Simulation summary

1. LaLuAl2O6 (P-3m1, No. 164): HSE06@PBE calculated bandgap energy 5.2 eV